| formula | case | functional | remark | result |
|---|---|---|---|---|
| θ-CuAl$_{2}$ ($\bar{5}$ $\bar{3}$ 4)/($\bar{3}$ 2 1) asymmetric 31° grain boundary doped with interstitial carbon | site ranked 68 of 95 from the most stable by a learned potential, 0.91 solute atoms per nm² | DFT (r2SCAN) | it moved off that site as it relaxed | shortest C-Al contact 1.96 Å; Voronoi cell volume of the C solute 9.9 Å³ |
| interstitial C at the Σ11 (113)[1-10] symmetric tilt grain boundary in L12 Al3Sc | 0.9 solute atoms per nm² | DFT (r2SCAN) | - | shortest C-Al contact 2.03 Å; shortest C-Sc contact 2.20 Å; QTAIM (Bader) atomic charge of the C solute -3.22 e; Δδ$_{n}$ (normal expansion, relative to clean GB) 0.05 Å |